Simulation summary

According to r2SCAN meta-GGA, Sc₄SeS₃ in Pm-3m has a lattice constant a of 5.285 Å.
According to HSE06 hybrid DFT, Ru₄BeSn₇ in Cm (near pair) has a density of states within about 0.4 eV of the Fermi level of 0.417 states/eV per atom.
At the HSE06 hybrid DFT level, neutral potassium on the francium site in Fr₂KYBr₆ in Fm-3m (40-site supercell) shows a calculated widest gap near the Fermi level of 5.277 eV and a calculated gap between filled and empty levels of 5.277 eV.
According to GAM, BaZn₂Al in R-3m (remark: doubtful: it includes the strain energy of another functional's geometry) has a formation energy of 0.22 eV/atom.
According to rMGGAC, La2PdSi3 in P6/mmm has a density of states within about 0.4 eV of the Fermi level of 0.389 states/eV per atom.
At the AM05 level, ZrMoSi in Pnma shows a calculated band gap of 0.00 eV.
At the r2SCAN meta-GGA level, a neutral Ni-on-Pt antisite (next to 12 Ni) in MnPt3Ni8 in P2/m (24-atom cell) shows a density of states within about 0.4 eV of the Fermi level of 0.970 states/eV per atom, a spin polarisation near the Fermi level of -62.26 %, a net spin moment of the cell of 22.71 μB and a largest spin moment on one atom of 3.829 μB.
At the PET-OMat-S (machine-learned potential) level, Sb4CuNiC2S4 in Cm shows a bulk modulus of 62 GPa.
At the rMS-RPBEl level, a neutral Se vacancy (site 4 of 8) in Nb2WMoSe8 in P3m1 (36-atom cell, from the pure elements) (remark: doubtful: it includes the strain energy of another functional's geometry) shows a formation energy of 3.20 eV.
According to HISS, a (010)-oriented surface of LaO₂ in Amm2 (3.7 Å slab) has a calculated band gap of 4.44 eV.
At the r²SCAN+SOC level, a (110)-oriented surface of LaY₅Al₄ in P4/mmm (10.0 Å slab) (remark: doubtful) shows a density of states within about 0.2 eV of the Fermi level of 0.737 states/eV per atom.
At the SevenNet-0 (machine-learned potential) level, neutral sulfur on the selenium site (site 3 of 3) in Pt₃TeS₂Se₃ in Cm (27-atom supercell, elemental reference states) (remark: doubtful: it includes the strain energy of another functional's geometry) shows a formation energy of 0.01 eV.
According to r²SCAN+rVV10+SOC, W2S3Se in P1 has a calculated widest gap near the Fermi level of 0.978 eV and a calculated gap between filled and empty levels of 0.978 eV.
At the HSE06 hybrid DFT level, Pt substituting for Ni in Ir2CoNi in I4/mmm (1 in 8) (remark: doubtful: the cell isn't fully relaxed) shows a density of states within about 0.4 eV of the Fermi level of 0.485 states/eV per atom, a spin polarisation near the Fermi level of -15.71 %, a net spin moment of the cell of 40.7 μB and a largest spin moment on one atom of 2.421 μB.
According to r2SCAN meta-GGA, a (100)-oriented surface of SrRh₂Ga₂ in I4/mmm (6.5 Å slab) has a density of states within about 0.2 eV of the Fermi level of 0.324 states/eV per atom.
According to GGA-PBEsol, a niobium-for-uranium substitution (10-fold site) in U₃Al₂Si₃ in I4cm (sublattice concentration 1/12) has a lattice constant a of 7.302 Å, a lattice constant c of 10.82 Å, a mean distance from the doped site to its 10 nearest neighbours of 2.801 Å and a change in volume per atom of -2.019 %.
According to rVV10, TiPtS4 in P-3m1 has a density of states within about 0.4 eV of the Fermi level of 0.259 states/eV per atom.
At the PET-MAD-S 1.6 (machine-learned potential) level, Mg₂Cd₅HgS₈ in Fmm2 shows a volume of 24.8 Å³/atom.
At the GGA-PBEsol level, La2ZnIn in P4/mmm shows a calculated band gap of 0.00 eV.
At the GGA-PBEsol level, a neutral B interstitial in YScRuAg in P4mm (32-atom cell) shows a density of states within about 0.4 eV of the Fermi level of 0.602 states/eV per atom.
At the r2SCAN meta-GGA level, Co₂PtPd in P4/mmm shows a volume of 13.2 Å³/atom.
According to evGW0@r²SCAN, a neutral N vacancy in K3H2GeNO3 in P-1 (40-atom cell) has a calculated widest gap near the Fermi level of 3.611 eV and a calculated gap between filled and empty levels of 1.793 eV.
At the HSE06 hybrid DFT level, a (110)-oriented surface of Heusler NbCo₂Ga (6.2 Å slab) shows a calculated band gap of 0.00 eV.
At the GGA-PBEsol level, a (100) surface slab of SrPd₂Si₂ (slab thickness of about 8 Å) shows a work function of 3.85 eV.
According to GW (G₀W₀@r²SCAN), Pd substituting for Al in rhombohedral BiAlO3 in R3c (1 in 8) has a calculated widest gap near the Fermi level of 2.369 eV and a calculated gap between filled and empty levels of 2.369 eV.
At the HISS level, a neutral vacancy on the tellurium sublattice in Cu₄TeSe₅ in Pmmn (40-site supercell) shows a density of states within about 0.4 eV of the Fermi level of 0.376 states/eV per atom.
At the r2SCAN meta-GGA level, an antimony-for-tin substitution (site 4 of 4) in Ag₉Cu₃Sn₄ in Pm (sublattice concentration 1/8) shows a lattice constant a of 5.957 Å, a lattice constant b of 4.680 Å, a lattice constant c of 10.21 Å, a mean distance from the doped site to its 12 nearest neighbours of 3.006 Å and a change in volume per atom of 0.550 %.
At the r2SCAN meta-GGA level, a neutral vacancy on the arsenic sublattice in Mo₂P₃As in Cm (36-site supercell) shows a density of states within about 0.4 eV of the Fermi level of 0.299 states/eV per atom.
According to GGA-PBEsol, a (100)-oriented surface of VW₈ in I4/mmm (18.8 Å slab) has a surface energy of 4.31 J/m2.
At the r2SCAN meta-GGA level, the (001) surface of Ba3Au2Ge4 in C2/m (9.0 Å film) shows a density of states within about 0.2 eV of the Fermi level of 0.653 states/eV per atom.
At the GGA-PBEsol level, a (100)-oriented surface of AgCuAu₂Sn₂ in Immm (4.0 Å slab) shows a calculated band gap of 0.00 eV.
According to DFT-LDA, a neutral vacancy on the rhodium sublattice in ScRhGa₅ in P4/mmm (28-atom supercell, elemental reference states) (remark: doubtful: it includes the strain energy of another functional's geometry) has a formation energy of 2.50 eV.